Computed values

Within RPBE, a lone Pt adatom on 1.5% biaxially compressed Cu(111) (remark: the same calculation in r2SCAN+rVV10 missed its lab check on metal adatoms) is found to have an E_ad, free-atom reference (negative for exothermic adsorption) of -3.789 eV.

Within RPBE, a single tungsten adatom on tungsten (110) with silver on a quarter of the top-layer lattice sites (remark: the same calculation in r2SCAN+rVV10 missed its lab check on metal adatoms; the added element's arrangement is assumed) is found to have an E_ad, free-atom reference (negative for exothermic adsorption) of -6.483 eV.

a Cr adatom on Nb(110) was studied in r2SCAN+rVV10 (remark: this method missed its lab check on metal adatoms), where its E_ad, free-atom reference (negative for exothermic adsorption) equals -2.867 eV.

Within r2SCAN+rVV10, an individual zinc adatom on the surface of monolayer 1T-ZrS2 (remark: this method missed its lab check on metal adatoms; may depend on the cell and k-mesh) is found to have an E_ad, free-atom reference (negative for exothermic adsorption) of -0.371 eV.

an isolated Cr adatom on single-layer MoTe2 was studied in HSE06+D3(BJ)//r2SCAN+rVV10 (remark: the same calculation in r2SCAN+rVV10 missed its lab check on metal adatoms), where its E_ad, free-atom reference (negative for exothermic adsorption) equals -1.291 eV.

a single Co adatom on Al(111) with Mo in a quarter of its top layer was studied in PBEsol (remark: the same calculation in r2SCAN+rVV10 missed its lab check on metal adatoms; the adatom is metastable, as it's lower once it enters or rearranges the surface; the adatom is partly embedded, or the surface buckles under it; functionals disagree on its spin; the added element's arrangement is assumed), where its E_ad, free-atom reference (negative for exothermic adsorption) equals -4.970 eV.

a lone Ag adatom on 3% biaxially compressed Ti(0001) was studied in RPBE (remark: the same calculation in r2SCAN+rVV10 missed its lab check on metal adatoms; the program warned about an electronic state; the clean slab's structure differs between functionals), where its E_ad, free-atom reference (negative for exothermic adsorption) equals -2.438 eV.

a V adatom on Rh(110) was studied in PBEsol (remark: the same calculation in r2SCAN+rVV10 missed its lab check on metal adatoms; the adatom is metastable, as it's lower once it enters or rearranges the surface; functionals disagree on its spin), where its E_ad, free-atom reference (negative for exothermic adsorption) equals -6.334 eV.

Within PBEsol, a Ta adatom on Pd(100) (remark: the same calculation in r2SCAN+rVV10 missed its lab check on metal adatoms; the adatom is metastable, as it's lower once it enters or rearranges the surface) is found to have an E_ad, free-atom reference (negative for exothermic adsorption) of -9.374 eV.

a F adatom on bare InP(110) was studied in r2SCAN+rVV10 (remark: not checked against measurements), where its E_ad, free-atom reference (negative for exothermic adsorption) equals -3.367 eV.

a lone Mo atom adsorbed on Ag(111) with both in-plane lattice constants expanded by 1.5% was studied in r2SCAN+rVV10 (remark: this method missed its lab check on metal adatoms), where its E_ad, free-atom reference (negative for exothermic adsorption) equals -1.957 eV.

Within RPBE, a single In adatom on TiN(111), with a full layer of O in the places of the next N (remark: the same calculation in r2SCAN+rVV10 missed its lab check on metal adatoms; an idealized termination) is found to have an E_ad, free-atom reference (negative for exothermic adsorption) of -2.187 eV.